GaIr3YGd (space group R3m), P = 4 GPa | PBEsol | softest optical mode frequency at q = 0 (negative if unstable) 55.68 cm-1
Cd3SSe2 (space group P3m1) | r2SCAN | softest optical mode frequency at q = 0 (negative if unstable) 22.16 cm-1
ordered In0.2Al0.8N (space group Imm2) | r2SCAN | softest optical mode frequency at q = 0 (negative if unstable) 127.6 cm-1 | mean κ_lat (T = 300 K) 83.11 W/(m K) | directionally averaged lattice thermal conductivity at 300 K without isotope scattering 83.41 W/(m K)
NiO2F2 (space group P-1), [010] axis strained uniaxially by +2.4% | r2SCAN+rVV10 | softest optical mode frequency at q = 0 (negative if unstable) 160.6 cm-1
RuTiNbC (space group P-6m2) | PBEsol | softest optical mode frequency at q = 0 (negative if unstable) 48.42 cm-1 | e-ph resistivity at 300 K (I ∥ ab) 41.72 μΩ-cm | phonon-limited resistivity along the c axis at 300 K 126.2 μΩ-cm | electron-phonon mass enhancement parameter λ 0.985 | electron mean free path λ (300 K) 2.640 nm
Cu2ZnGeTe4 (space group I-4), -0.5% biaxial strain in the (110) plane | PET-OMat-S (machine-learned potential) | softest optical mode frequency at q = 0 (negative if unstable) 51.86 cm-1
Ga5P3Sb2 (space group R3m), +2% biaxial strain in the (11-20) plane | PET-OMat-S (machine-learned potential) | softest optical mode frequency at q = 0 (negative if unstable) 36.00 cm-1
Ag4LiF5 (space group I4/m) | r2SCAN | softest optical mode frequency at q = 0 (negative if unstable) -130.3 cm-1
WZnN2 (space group P6_3/mmc) | PET-OMAD-S (machine-learned potential) | softest optical mode frequency at q = 0 (negative if unstable) 38.15 cm-1
TiCu2As2 (space group P-3m1) | SG4 | softest optical mode frequency at q = 0 (negative if unstable) 96.56 cm-1
Ag2HgGeSe4 (space group I-42m) | PET-OMAD-S (machine-learned potential) | softest optical mode frequency at q = 0 (negative if unstable) -45.87 cm-1
Ni2HfMg (space group Fm-3m) | r2SCAN | softest optical mode frequency at q = 0 (negative if unstable) 137.9 cm-1
Pd2Rb3KH4 (space group Amm2) | HSE06 | softest optical mode frequency at q = 0 (negative if unstable) 42.40 cm-1
AgPd3Ti2 (space group P4mm) | MACE-MPA-0 (machine-learned potential) | softest optical mode frequency at q = 0 (negative if unstable) 84.04 cm-1
Al2Zn3O6 (space group R3m) | PBEsol | softest optical mode frequency at q = 0 (negative if unstable) 60.24 cm-1 | orientationally averaged electronic relative permittivity εr,∞ 3.987 | mean κ_lat (T = 300 K) 12.99 W/(m K) | in-plane (⊥ c) lattice thermal conductivity at 300 K 15.60 W/(m K) | lattice thermal conductivity parallel to c (300 K) 7.769 W/(m K) | directionally averaged lattice thermal conductivity at 300 K without isotope scattering 13.55 W/(m K)
PbSnIn2 (space group I-4m2), [010] axis strained uniaxially by -1% | LDA | softest optical mode frequency at q = 0 (negative if unstable) 53.77 cm-1
CaCrMnP2 (space group I-4m2), -3% biaxial strain in the (100) plane | PBEsol | softest optical mode frequency at q = 0 (negative if unstable) 210.9 cm-1
Al4Pd2SrBa (space group Amm2) | PET-OMAD-S (machine-learned potential) | softest optical mode frequency at q = 0 (negative if unstable) 62.52 cm-1
LaSrSbS (space group R3m) | SevenNet-0 (machine-learned potential) | softest optical mode frequency at q = 0 (negative if unstable) 71.34 cm-1
Heusler InAu2Y (space group Fm-3m) | r2SCAN | softest optical mode frequency at q = 0 (negative if unstable) 66.23 cm-1 | electron-phonon mass enhancement parameter λ 0.777 | electron mean free path λ (300 K) 5.570 nm
Co2CaSi2 (space group I4/mmm) | PET-MAD-S 1.6 (machine-learned potential) | softest optical mode frequency at q = 0 (negative if unstable) 212.8 cm-1
Ca2SF2 (space group P-3m1) | HSE06 | softest optical mode frequency at q = 0 (negative if unstable) 154.6 cm-1
Nb2V (space group Cmmm) | PBEsol | softest optical mode frequency at q = 0 (negative if unstable) 118.3 cm-1
Sr2K2AsP (space group P-4m2) | PBEsol | softest optical mode frequency at q = 0 (negative if unstable) 70.00 cm-1